- Sc2CS in R-3m, rhombohedral: r2SCAN total magnetic moment per atom 0.00 μB per atom
- PCl9Te in P4/n, tetragonal: HSE06 calculated VBM–CBM gap 2.14 eV
- RaSCl6 in R-3m, rhombohedral: LDA absorption length at 30.4 nm (TDDFT) 191.6 nm, absorption length at 58.4 nm (TDDFT) 8.1 nm, TDDFT reflectance at 30.4 nm 0.41 %, TDDFT reflectance at 58.4 nm 15.9 %, absorption length ratio L_abs(30.4 nm)/L_abs(58.4 nm) 23.8
- SiO2H2F2 in P21/c, monoclinic: r2SCAN mean atomic volume 8.1 Å³ per atom
- Bi9In14K4 in R3m, rhombohedral: r²SCAN+rVV10 density 6.28 g/cm^3, E_hull (compound itself excluded from the hull) 25 meV/atom, E_coh 2.52 eV/atom, Fermi-level density of states 0.45 per eV per atom
- Ti2O7C2 in C2/m, monoclinic: r²SCAN+D4 density 3.01 g/cm^3, E_hull (compound itself excluded from the hull) 74 meV/atom
- In4Tl2Hg2PtAc2 in P4/mmm, tetragonal: r2SCAN total magnetic moment per atom 0.00 μB per atom
- PbBi2S4 in R-3m: PBEsol density 6.95 g/cm^3; vs experimental value: PbBi2S4 (galenabismuthite, Pnma): density = 7.04 g/cm³ (298 K)
- VNbO5 in Pna21, orthorhombic: r2SCAN total magnetic moment per atom 0.00 μB per atom
- BeNi3Mg2 in R-3m, rhombohedral: r2SCAN total magnetic moment per atom 0.00 μB per atom
- Zn2(NH2)F3 in Pc: r2SCAN ion-clamped dielectric constant (r²SCAN) 2.56
- NaCl-type DyS: r2SCAN minimum plasma frequency over polarization directions 7.14 eV, solar absorptance of a flat surface 18 %, luminous transmittance in daylight (200 nm film) 0.0 %, ωp,mid/ωp,max (principal values) 1
- Y2CI2 in R-3m, rhombohedral: r²SCAN+rVV10, averaged at 300 K average hole effective mass 0.74 m0
- PtK2S2 in Immm, orthorhombic: r2SCAN density 4.64 g/cm^3, E_hull (compound itself excluded from the hull) -107 meV/atom, E_coh 3.78 eV/atom
- KCs2SbF6 in R3m, rhombohedral: r²SCAN+U density 4.24 g/cm^3
- AlKTe2 in I4/mcm, tetragonal: r²SCAN+rVV10 calculated Eg (direct) 2.18 eV
- NaNH2 in Fddd: HSE06 calculated Eg (direct) 3.43 eV
- CaYPS in P4/mmm: HSE06 mean atomic volume 22.9 Å³ per atom
- NbZrCaN3 in P3m1, trigonal: r2SCAN E_f -1.57 eV/atom
- Au3Mg in P63/mmc, hexagonal: r2SCAN density 14.76 g/cm^3, E_hull (compound itself excluded from the hull) 6 meV/atom, E_coh 3.40 eV/atom, Fermi-level density of states 0.26 per eV per atom
- MoSnO4 in P213, cubic: HSE06 calculated VBM–CBM gap 3.96 eV
- Pt7Ga in Fm-3m: r2SCAN total magnetic moment per atom 0.00 μB per atom
- NaBrCl2 in R-3m, rhombohedral: HSE06, on the structure from r²SCAN, of the electrons alone, at long wavelengths refractive index n (HSE06) 1.730, optical birefringence from the HSE06 hybrid functional 0.717
- Ra4BiS5 in I4/m: LDA TDDFT reflectance at 58.4 nm 12.0 %, TDDFT reflectance at 30.4 nm 0.17 %, absorption length at 58.4 nm (TDDFT) 9.1 nm, absorption length at 30.4 nm (TDDFT) 94.2 nm, absorption length ratio L_abs(30.4 nm)/L_abs(58.4 nm) 10.3